Simulation summary

ωB97M-V/C-PCM//B3LYP-D4 predicts that the aq. reaction producing SiF(GeH3)3 + GeH4 from HF + Si(GeH3)4 (un-ionized molecules at 1 M in pure water, without explicit solvation) (remark: checked against only a few measurements) has a G(products) − G(reactants) at 25 °C of -71.3 kJ mol⁻¹.
ωB97M-V/SMD//B3LYP-D4 gives the aqueous reaction H2SO4 + Ga(OH)2(NHGa(OH)2(H2O))(H2O) → S(O)2(OH)(OGa(OH)2(H2O)) + Ga(OH)2(NH2)(H2O) (un-ionized molecules at 1 M in pure water, without explicit solvation) (remark: checked against only a few measurements) a G(products) − G(reactants) at 25 °C of -67.3 kJ mol⁻¹ and a reaction electronic energy of -67.7 kJ mol⁻¹.
ωB97M-V/C-PCM//B3LYP-D4 predicts that the aq. reaction producing SiH(OH)(SiH3)2 + SiH4 from H2O + SiH(SiH3)3 (un-ionized molecules at 1 M in pure water, without explicit solvation) (remark: checked against only a few measurements) has a G(products) − G(reactants) at 25 °C of -64.4 kJ mol⁻¹.
PBE0-D3(BJ)/SMD//B3LYP-D4 predicts that the aq. reaction producing H2O + SiH2(OH)(OGeH3) from H2O2 + SiH2(OH)(GeH3) (un-ionized molecules at 1 M in pure water, without explicit solvation) (remark: checked against only a few measurements) has a G(products) − G(reactants) at 25 °C of -439.8 kJ mol⁻¹.
ωB97M-V/SMD//B3LYP-D4 gives the aqueous reaction H2O2 + SiH2(OH)(PH2) → H2O + SiH2(OH)(OPH2) (undissociated molecules at 1 mol/L in pure water, no explicit solvent) (remark: checked against only a few measurements) a G(products) − G(reactants) at 25 °C of -398.9 kJ mol⁻¹ and a reaction electronic energy of -413.6 kJ mol⁻¹.
DLPNO-CCSD(T)/CBS//B3LYP-D4 plus ωB97M-V/SMD solvation gives the aq. reaction producing H2O + GeF(OH)2(OSiH3) from H2O2 + GeF(OH)2(SiH3) (un-ionized molecules at 1 M in pure water, without explicit solvation) (remark: checked against only a few measurements) a G(products) − G(reactants) at 25 °C of -441.6 kJ mol⁻¹.
LC-ωPBE-D3(BJ)/SMD//B3LYP-D4 gives the aq. reaction forming Si(OH)4 plus In(OH)3(H2O) from H2O plus Si(OH)3(OIn(OH)2(H2O)) (un-ionized molecules at 1 M in pure water, without explicit solvation) (remark: checked against only a few measurements) a G(products) − G(reactants) at 25 °C of 13.1 kJ mol⁻¹.
ωB97M-V/C-PCM//B3LYP-D4 predicts that the aq. reaction producing SiF(OH)(NH2)2 + SiH3(OH) from HF + Si(OH)(NH2)2(OSiH3) (un-ionized molecules at 1 M in pure water, without explicit solvation) (remark: checked against only a few measurements) has a G(products) − G(reactants) at 25 °C of -33.5 kJ mol⁻¹.
PBE0-D3(BJ)/SMD//B3LYP-D4 predicts that the aqueous reaction CH3C(O)OOH + SiH(OH)2(SiH3) → CH3COOH + SiH(OH)2(OSiH3) (undissociated molecules at 1 mol/L in pure water, no explicit solvent) (remark: checked against only a few measurements) has a G(products) − G(reactants) at 25 °C of -524.3 kJ mol⁻¹.
ωB97M-V/C-PCM//B3LYP-D4 predicts that the aqueous reaction HF + GeH(OH)(GeH3)2 → H2 + GeF(OH)(GeH3)2 (undissociated molecules at 1 mol/L in pure water, no explicit solvent) (remark: checked against only a few measurements) has a G(products) − G(reactants) at 25 °C of -50.6 kJ mol⁻¹.
r²SCAN-D4/SMD//B3LYP-D4 gives the aqueous reaction CH3C(O)OOH + GeF3(GeH3) → CH3COOH + GeF3(OGeH3) (undissociated molecules at 1 mol/L in pure water, no explicit solvent) (remark: checked against only a few measurements) a G(products) − G(reactants) at 25 °C of -321.0 kJ mol⁻¹.
PBE0-D3(BJ)/SMD//B3LYP-D4 predicts that the aqueous reaction CH3C(O)OOH + Ge(OH)(SiH3)3 → CH3COOH + Ge(OH)(SiH3)2(OSiH3) (undissociated molecules at 1 mol/L in pure water, no explicit solvent) (remark: checked against only a few measurements) has a G(products) − G(reactants) at 25 °C of -418.7 kJ mol⁻¹.